DFT results

| Crystal | Space group | Theory | Result |
|---|---|---|---|
| RhCu7Be8 | Pm-3m | r2SCAN meta-GGA | ρ(300 K) for 8 nm × 8 nm wire from r2SCAN 19.5 μΩ·cm |
| NiRu2Be2Ge | P-3m1 | r2SCAN meta-GGA | ρ(300 K) for 8 nm × 8 nm wire from r2SCAN 19.3 μΩ·cm |
| B2 TiOs | Pm-3m | r2SCAN meta-GGA | ρ(300 K) for 8 nm × 8 nm wire from r2SCAN 28.6 μΩ·cm |
| NbGeSb | P4/nmm | r2SCAN meta-GGA | ρ(300 K) for 8 nm × 8 nm wire from r2SCAN 85.4 μΩ·cm |
| YbPb2 | Cmmm | r2SCAN meta-GGA | ρ(300 K) for 8 nm × 8 nm wire from r2SCAN 28.1 μΩ·cm |
| Sc3Ir3SiP2 | P-62m | r2SCAN meta-GGA | ρ(300 K) for 8 nm × 8 nm wire from r2SCAN 18.7 μΩ·cm |
| BaInSn | P63mc | r2SCAN meta-GGA | ρ(300 K) for 8 nm × 8 nm wire from r2SCAN 51.4 μΩ·cm |
| LaPtSi3 | I4mm | r2SCAN meta-GGA | ρ(300 K) for 8 nm × 8 nm wire from r2SCAN 30.1 μΩ·cm |
| ZrP | R3m | r2SCAN meta-GGA | ρ(300 K) for 8 nm × 8 nm wire from r2SCAN 67.9 μΩ·cm |
| BaPtSn3 | I4mm | r2SCAN meta-GGA | ρ(300 K) for 8 nm × 8 nm wire from r2SCAN 41.8 μΩ·cm |
| Li2MgSi | Fm-3m | r2SCAN meta-GGA | ρ(300 K) for 8 nm × 8 nm wire from r2SCAN 48.0 μΩ·cm |
| ThPa3Co4Sn4 | I-42m | r2SCAN meta-GGA | ρ(300 K) for 8 nm × 8 nm wire from r2SCAN 212.9 μΩ·cm |
| YbYSn4 | Amm2 | r2SCAN meta-GGA | ρ(300 K) for 8 nm × 8 nm wire from r2SCAN 31.2 μΩ·cm |
| ScCd3 | P63/mmc | r2SCAN meta-GGA | ρ(300 K) for 8 nm × 8 nm wire from r2SCAN 34.3 μΩ·cm |
| ScMgSn2 | P4/mmm | r2SCAN meta-GGA | ρ(300 K) for 8 nm × 8 nm wire from r2SCAN 30.8 μΩ·cm |
| Ni3Be2Si3 | R3m | r2SCAN meta-GGA | ρ(300 K) for 8 nm × 8 nm wire from r2SCAN 19.2 μΩ·cm |
| ThBN | Cmcm | r2SCAN meta-GGA | ρ(300 K) for 8 nm × 8 nm wire from r2SCAN 15.7 μΩ·cm |
| Zr4C3O | Pm-3m | r2SCAN meta-GGA | ρ(300 K) for 8 nm × 8 nm wire from r2SCAN 34.6 μΩ·cm |
| LiPt3Zn2H | P4/mmm | r2SCAN meta-GGA | ρ(300 K) for 8 nm × 8 nm wire from r2SCAN 12.2 μΩ·cm |
| TiAl2Si | I-4m2 | r2SCAN meta-GGA | ρ(300 K) for 8 nm × 8 nm wire from r2SCAN 86.7 μΩ·cm; electron thermal conductivity ke at T = 300 K 21 W/mK |
| Li2PtH2 | I4/mmm | r2SCAN meta-GGA | ρ(300 K) for 8 nm × 8 nm wire from r2SCAN 9.9 μΩ·cm |
| Hf2ZrHgB4 | P-6m2 | r2SCAN meta-GGA | ρ(300 K) for 8 nm × 8 nm wire from r2SCAN 16.6 μΩ·cm |
| YCd2In | P4/mmm | r2SCAN meta-GGA | ρ(300 K) for 8 nm × 8 nm wire from r2SCAN 30.9 μΩ·cm |
| LuCuSi | P-6m2 | r2SCAN meta-GGA | ρ(300 K) for 8 nm × 8 nm wire from r2SCAN 29.2 μΩ·cm |